Computed values

formula  space group  case  theory  remark  conduction band minimum below the vacuum level [eV]
Al2AsSb  P3m1  (11-20) surface, 10.4 Å film  HSE12  -  3.6
Cu2GeS2Se  Imm2  (010) surface, 22.4 Å film  DFT (r2SCAN)  -  4.6
Tl2ReCl2Br4  C2/m  (001) surface, 11.8 Å film  DFT-PBEsol  not the ground state  5.0
Ga2NP  -  thin (110)-oriented layer, roughly 9 angstroms thick, using the ordered phase's crystallographic axes, outermost phosphorus atoms replaced by arsenic  DFT-PBEsol  -  3.9
Na2KP (110)  Fm-3m, #225  7.6 Å thick film  HSE12s  -  2.7
ordered CdSn0.5Ge0.5P2 (100)  I-4, #82  14.5 Å thick film  MS0  -  4.0
NaGeBiTe3 (11-20)  P3m1, #156  4.3 Å thick film  DFT-PBEsol  -  3.4
Cu2InAlSe4  I-42m  (100) surface, 11.3 Å film  DFT-PBEsol  -  4.2
ordered Sr0.5Ca0.5ZnSi (11-20)  P-3m1, #164  8.4 Å thick film  DFT (r2SCAN)  -  3.1
NiCuF6  R-3  (11-20) surface, 9.7 Å film  hybrid DFT (HSE06)  doubtful: the run may have ended in a false, metastable or unconverged electronic or spin state  8.6
Pb4O2SBr2  C2/m  (010) surface, 4.1 Å film  HISS  -  2.6
VPbAsO6 (11-20)  P312, #149  7.5 Å thick film  DFT (r2SCAN)  -  5.1